DFT results

According to r²SCAN, a (001) film of NiCuTe (about 12 Å thick (on the ordered crystal's own axes)) has a calculated E<sub>g</sub> of 0.0 eV. At the r²SCAN+rVV10 level, a phosphorus dopant on a sulfur site (site 1 of 4) in Ga<sub>5</sub>Al<sub>3</sub>Se<sub>4</sub>S<sub>4</sub> (P3m1, no. 156) (1 in every 12 substituted) (remark: doubtful) shows a total magnetic moment per cell of 0.125 μ_B and a max. atomic spin moment m<sub>s</sub> of 0.033 μ_B. At the SevenNet-l3i5 (machine-learned potential) level, a FeAuZn(001) slab (P4/nmm, no. 129) (9.5 Å thick film) shows a specific surface energy of 0.8 J/m^2. At the r²SCAN+SOC level, a neutral gallium-site vacancy in MgV<sub>2</sub>Ga<sub>4</sub> (I4/mmm, no. 139) (28-atom host supercell) shows a mean density of states in a window of roughly ±0.4 eV centred on E<sub>F</sub> of 0.537 states/eV per atom. According to r²SCAN, a Rb<sub>2</sub>PtTe<sub>2</sub>(100) slab (Immm, no. 71) (8.0 Å thick film) has an average nearest-neighbor distance ⟨d<sub>NN</sub>⟩ of 2.975 Å, a film thickness measured between the outermost atomic centers of 6.392 Å and a min. internuclear distance of 2.542 Å. According to PBEsol+DMFT, Zr<sub>6</sub>CuGaGe (P-6, no. 174) has a max. long-lived d moment (PM state) of 0.006 μ_B, a largest instantaneous d-shell magnetic moment of 0.521 μ_B and a quasiparticle mass enhancement of 1.000. At the PBEsol level, a neutral palladium-site vacancy in Mn<sub>3</sub>Pd<sub>4</sub>Zn (I4/mmm, no. 139) (32 atoms per supercell, pure elements as reference) shows an E<sub>form</sub> of 2.1 eV. At the rev-vdW-DF2 level, an Au<sub>6</sub>AgIn<sub>3</sub>(010) slab (P2<sub>1</sub>/m, no. 11) (4.6 Å thick film) shows a mean density of states in a window of roughly ±0.2 eV centred on E<sub>F</sub> of 0.339 states/eV per atom. At the HSE03 level, the (100) surface of Cd5Se4Te (I-4) (14.6 Å film) shows an ionization potential of 5.9 eV. According to HSE12+SOC, the NaLiZnSe2(010) surface (C2/m, No. 12) (film thickness 6.1 Å) has a CBM depth below vacuum of 3.0 eV. At the vdW-DF2 level, the (110) surface of MgZn3O4 (Cmcm) (11.0 Å film) (remark: doubtful: it includes the strain energy of another functional's geometry) shows a specific surface energy of 1.0 J/m^2. At the TM level, a lead dopant on a gallium site (site 4 of 4) in InGa<sub>4</sub>Al<sub>3</sub>Sb<sub>8</sub> (R3m, no. 160) (1 in every 16 substituted) (remark: doubtful: it includes the strain energy of another functional's geometry) shows a substitution energy E<sub>sub</sub> of 1.3 eV. At the SevenNet-l3i5 (machine-learned potential) level, CaNi<sub>2</sub>In<sub>2</sub> (I4/mmm, no. 139) shows an elastic constant C<sub>44</sub> of 17.74 GPa, a ν<sub>H</sub> of 0.395, a v<sub>L</sub> (polycrystal) of 4.018 km s⁻¹, a transverse acoustic velocity v<sub>T</sub> in polycrystalline form of 1.673 km s⁻¹ and a Debye temperature (elastic) of 206.5 K. According to vdW-DF, Hf2PdCu2 (P4/mbm) has a mean density of states in a window of roughly ±0.2 eV centred on E<sub>F</sub> of 0.799 states/eV per atom. At the HSE06 level, a Cs<sub>3</sub>AgF<sub>4</sub>(100) slab (Immm, no. 71) (10.1 Å thick film) shows a CBM depth below vacuum of 1.2 eV. According to r²SCAN+D3(BJ)-ATM, NbSn<sub>2</sub> (I4/mmm, no. 139) has a mean density of states in a window of roughly ±0.2 eV centred on E<sub>F</sub> of 0.359 states/eV per atom and a Fermi velocity averaged over the Fermi surface of 6.266 10⁵ m/s.